r2SCAN+rVV10 predicts that the band of the scissor of CH2 bonded to C and Si (one mode per cell) at the reacting site before the step O-H* + O-Si(nPr)Cl2* → (O)2Si(nPr)Cl* + HCl (earlier: Si(nPr)Cl3 binds at O-H and loses Cl as HCl) on a-SiO$_2$ terminated by OH at an areal density of 4.1 nm⁻² (1.5 nm² supercell) (remark: such values missed their lab check in r2SCAN+rVV10; one small patch, and a learned potential made the glass) has a harmonic wavenumber of 1417 cm-1 and an ω$_{harm}$ (D in place of H) of 1048 cm-1.
hybrid DFT (HSE06) predicts that F on O's site next to a vacancy of Mg in MgO (Fm-3m) (charge +2, spin 3/2, about C2v symmetry, nucleus: O with 6 Mg at 2.08 to 2.14 Å, 2.93 Å from the atom with the most spin, mean of 4 alike) (remark: HSE06, which gave the structure, may spread the hole too far) has a smallest-magnitude principal value of the ¹⁷O hyperfine tensor of 1.10 MHz, a ¹⁷O A-tensor eigenvalue of intermediate magnitude of 1.10 MHz, a ¹⁷O A-tensor eigenvalue of largest magnitude of -4.44 MHz and a core-polarization contribution to the ¹⁷O isotropic hyperfine coupling constant of 1.48 MHz.
ωB97M-V/C-PCM//B3LYP-D4 gives the aqueous Si-Si bond oxidation reaction SiF$_3$-SiH$_3$ + H$_2$SO$_5$ (cluster model of silicon) (stepwise oxidation mechanism, with 3 additional explicit waters, etchant as a preformed complex at 1 M) (remark: this method missed its lab check; the change with temperature is unreliable) a log10(k$_{Eyring}$/s⁻¹) per bond at 80 °C with 1 mol/L pre-associated etchant of -1.8 and a log10(k$_{Eyring}$/s⁻¹) per bond at 130 °C with 1 mol/L pre-associated etchant of -1.2.
rev-vdW-DF2 predicts that HCHO* dissociation to HCO* + H* on CO/Rh(111) with 9.9 CO species/nm² (1.01 nm² surface supercell) (remark: not checked against measurements) has a reaction energy relative to isolated adsorbed species, without coadsorbate interactions of -0.23 eV.
DD-r2SCAN + one-dimensional multiphonon theory with HSE06 coupling predicts that a substitutional vanadium impurity at the silicon site in β-SiC (spin-polarized, total moment 0 μB at charge state +1 and 1 μB at charge state 0) (remark: other routes probably dominate; such values missed their lab check badly, and real capture can be far faster) has a direct non-radiative multiphonon capture cross-section for electrons at 300 K, defect initially in charge state +1 of 3.1e-24 cm² and a σ$_p$ (direct multiphonon, 300 K, q = 0) of 3.6e-24 cm².
DD-PBE0 on HSE06 geometries gives a nitrogen–vacancy defect pair ($\mathrm{N_{O}}$–$\mathrm{V_{Y}}$) in bixbyite Y$_2$O$_3$ (charge 0, spin 1, on the Y site with 6 O at a mean 2.28 Å, about C1 symmetry, nucleus: O with 1 N at 1.26 Å and 2 Y at 2.61 to 2.63 Å, 1.26 Å from the atom with the most spin) an a$_{iso}$(¹⁷O) of -27.7 MHz, an electron–nuclear dipolar coupling constant T for ¹⁷O (A∥ = A$_{iso}$ + 2T) of 24.7 MHz, a ¹⁷O NQCC of -8.16 MHz and a local spin population from Voronoi analysis of 0.544 electrons.
ωB97M-V//r2SCAN+rVV10 predicts that PH$_3$ on the 2×1 reconstructed Si(100) surface terminated by one Br per dimer atom (molecularly adsorbed at 0.85 per nm²) (remark: not checked against measurements) has an adsorption energy E$_{ads}$ (negative = exothermic) of -0.19 eV.
rev-vdW-DF2 gives adsorbed H$_2$ on Ir(111) (cyclopentadienyl precoverage 2.5 nm⁻²) (1.61 nm² surface supercell) (remark: this method missed its lab check on clean surfaces; the clean surface's cell may differ in width) an E$_{ads}$ − E$_{ads}$(clean surface), positive if weaker of -0.07 eV.
hybrid DFT (HSE06) predicts that an aluminum–vacancy defect pair ($\mathrm{Al_{Si}}$–$\mathrm{V_{O}}$) in HfSiO$_4$ (I4$_1$/amd) (charge 0, spin 1/2, about Cs symmetry, nucleus: O with 1 Al at 1.72 Å and 2 Hf at 2.04 to 2.20 Å, 1.72 Å from the atom with the most spin, mean of 2 alike) has a smallest-magnitude principal value of the ¹⁷O hyperfine tensor of -10.6 MHz, a ¹⁷O A-tensor eigenvalue of intermediate magnitude of -10.8 MHz, a ¹⁷O A-tensor eigenvalue of largest magnitude of -22.0 MHz and a core-polarization contribution to the ¹⁷O isotropic hyperfine coupling constant of 2.76 MHz.
r2SCAN-D4/SMD//B3LYP-D4 with no outer waters gives the aqueous conversion of [Ta(C2H2O3)(OH)4]⁻ (distorted octahedral, singlet, ligand bound by 1 alcohol O and 1 carboxyl O) to [TaO(C2H2O3)(OH)2]⁻ (square pyramidal, singlet, ligand bound by 1 alcohol O and 1 carboxyl O) (balanced by liquid water; ligand, in any protonation state: glycolate) (remark: not checked against measurements) a standard Gibbs energy change (ΔG°, 25 °C) of 12.2 kJ mol⁻¹.
r2SCAN+rVV10 on rescaled r2SCAN geometries gives an interstitial bromine atom in W (Pm-3n) (1 bar Br$_2$ atmosphere, in the absence of compound formation) (remark: not checked against measurements) a log₁₀ solubility of Br (Br/host atomic ratio) at 100 °C of -128.4, a log₁₀ solubility of Br (Br/host atomic ratio) at 400 °C of -73.6 and a log₁₀ solubility of Br (Br/host atomic ratio) at 800 °C of -48.1.
RPBE on rescaled r2SCAN geometries gives a free-standing 0.65 nm thick (111) film of Al2Sc (Fd-3m) (5 atomic layers, both faces Al-terminated and cut 1.64 Å above the next Sc layer, 300 K, current along [1-21]) (remark: not checked against measurements; very sensitive to the Fermi level) a ballistic conductance per unit width of 3.66 G₀/nm, a ballistic conductance per unit cross-sectional area of 0.428 ×10¹⁵ S/m², a bulk-normalized ballistic conductance per area of 0.798 and a σ/σ$_{bulk}$ in the constant relaxation time approximation with τ = τ$_{bulk}$ of 0.705.
r2SCAN with HSE06 band edges + a polaron self-interaction correction gives Li on Zr's site in HfZrO4 (P-1) (an ordered alloy) (remark: an unsure finite-size correction; a charge may not be stable) a ZPL position for electron capture by a center of charge -2 of 3.79 eV, a lattice relaxation energy for electron capture by the -2 charge state of 1.27 eV, a mean phonon energy E$_{ph}$ for capture of an electron by the -2 charge state of 52 meV, a lower bound on the HR factor for electron capture at charge -2 of 24.4, a classical barrier for electron capture by multiphonon emission at a center of charge -2 of 1.25 eV and a free-to-bound emission linewidth at 300 K (electron capture in charge state -2) of 0.69 eV.
DFT (r2SCAN) predicts that F at the coincidence interface of Ru(0001) with Si-terminated 3C-SiC(111) (most stable interstitial site, one solute atom per 0.76 nm², matched at 4:3 surface cells, rotated by 30°, SiC strained by 1.4% and 1.4%) (remark: not checked against measurements; an idealized interface, with no sites tried inside the SiC) has a solute segregation energy, referenced to a substitutional site in bulk Ru (negative values favour segregation) of -2.11 eV.
one-shot HSE06 on r2SCAN+rVV10 orbitals and geometries predicts that an antipolar Pbca Hf$_{0.5}$Zr$_{0.5}$O$_2$ (001) slab in vacuum (6 cation layers) (indexed on a 10.0 × 5.2 × 5.1 Å cell, Hf and Zr in alternate planes, bare, 2 La for Hf and 1 O vacancy per 53 Å² cell, dopants in the second cation layer) (remark: not checked against measurements) has an E$_{sol}$ (from h-La$_2$O$_3$, releasing m-HfO$_2$) of -0.427 eV per La.
DFT (r2SCAN) predicts that Ni substituting for Ti at the coincidence interface of C54 TiSi2(001) with Si-terminated 3C-SiC(111) (one solute atom per 0.59 nm², matched at 3:7 surface cells, rotated by 10.7°, SiC strained by 1.6% and 1%, with a the shortest axis and c the longest) (remark: not checked against measurements; an idealized interface, with no sites tried inside the SiC) has a free-surface segregation energy from a substitutional site in bulk TiSi$_2$ (negative if bound), solute on the TiSi$_2$ fracture surface of -2.16 eV.
optB88-vdW//rev-vdW-DF2 gives the reaction Ni(CH2CHCH2)(Cp)* → Ni(Cp)* + CH2CHCH2* on Ni/Si-terminated NiSi(111) precovered with 2.6 Si per nm² (1.16 nm² surface supercell) (remark: the same calculation in rev-vdW-DF2 missed its lab check on clean surfaces' barriers) a forward activation barrier from the adsorbed reactant of 0.47 eV.
r2SCAN-D4//rev-vdW-DF2 gives solid In2(C7H17N2O)2(Me)4 (C7H17N2O has SMILES CN(C)CC([O-])CN(C)C) (molecular crystal, P-1, 1 formula unit per primitive cell, disordered crystal approximated by an ordered cell) (remark: the same calculation in rev-vdW-DF2 missed its lab check on differences between like compounds; melting and decomposition are ignored; this method overstates metal-organics' vapor pressures, on average over tenfold; a very soft mode may overstate the entropy and pressure) a log₁₀(P$_{sat}$/Pa) at 150 °C of 1.6.
r2SCAN on HSE06 geometries gives a lithium–lithium defect pair ($\mathrm{Li_{Al}}$–$\mathrm{Li_{Al}}$) in wurtzite AlN (charge -1, spin 1/2, about C1 symmetry, nucleus: Li with 4 N at 1.88 to 2.03 Å, part of the defect, 1.95 Å from the atom with the most spin) (remark: the ground state is unsure) an isotropic hyperfine constant a(⁷Li) of -6.43 MHz, an anisotropic ⁷Li hyperfine constant b (A∥ = a + 2b) of -2.42 MHz, a ⁷Li quadrupole coupling constant (QCC) of 0.39 MHz and a local spin population from Voronoi analysis of 0.043 electrons.
rev-vdW-DF2 gives the Mo(111) slab with a single S-for-Mo substitution at 2.5 Å depth (remark: this method missed its lab check on pure metals) a substitution energy of S for Mo (S referenced to gas-phase H$_2$S minus H$_2$, Mo to solid Mo) of 1.24 eV and an energy of segregation from the corresponding site 5.2 Å deep to this site (negative if favorable) of -0.02 eV.
DFT (r2SCAN) predicts that an In atom (neighbours O at 2.13, 2.14, 2.16, 2.19, 2.31 and 2.35 Å; nearest metal Zn at 3.00 Å; 5.01 Å from the defect) at an O vacancy holding one H (charge 0; as H on metal; the missing O was bonded to 2 In and 2 Zn; nearest metals In at 1.7 Å, In at 2.1 Å, Zn at 2.5 Å, Zn at 2.7 Å and Zn at 2.9 Å) in amorphous In-Ga-Zn oxide (In:Ga:Zn = 5:1:6) (remark: not checked against measurements; a learned potential made the glass; it may ionize in a larger cell; this method's Ga and In couplings were 30 to 70% too small in two measured radicals; the isotropic part lacks core polarization; this form is never the stable one in HSE06) has a ¹¹⁵In isotropic hyperfine coupling constant of 49.6 MHz, a ¹¹⁵In hyperfine interaction along the principal axis of weakest coupling of 48.0 MHz, a principal ¹¹⁵In hyperfine coupling constant of intermediate magnitude of 48.1 MHz and a principal hyperfine parameter A$_{ii}$ of ¹¹⁵In (largest in magnitude) of 52.7 MHz.
r2SCAN+rVV10 gives a C atom (bonded to O and 2 C, and to N of the surface) of intact adsorbed hexafluoroacetylacetone (enol) on clean (10-10)-oriented GaN surface (adsorbed at an areal density of 1.01/nm²) (remark: at best metastable, as a reacted form is lower) a d(C–O) of 1.37 Å, a shortest C–C bond of 1.55 Å, a maximum bond distance r$_{max}$(C–C) of 1.57 Å, a carbon–nitrogen bond distance to the surface of 1.53 Å and a height above the topmost non-hydrogen atom of the adsorbate-free surface of 1.6 Å.
ωB97M-V/C-PCM//B3LYP-D4 with no outer waters gives the aqueous equilibrium [Hg(CH3N5)(OH)(H2O)2]⁺ + CH2N5⁻ ⇌ [Hg(CH2N5)2(H2O)2] + H2O (ligand, in any protonation state: 5-aminotetrazolate) (remark: the same calculation in ωB97M-V/SMD missed its lab check) a log10 K$_{assoc}$ at T = 25 °C of 9.5.
DFT-LDA predicts that ZnO:Ca (8.33 cat%), layered hexagonal structure with the layers fixed flat (lattice-matched in plane to wurtzite (0001), biaxially strained by +1%, one SQS supercell (Zn$_{44}$Ca$_4$O$_{48}$)) (remark: not checked against measurements) has an a lattice parameter of 3.263 Å and a c-axis lattice constant of 4.742 Å.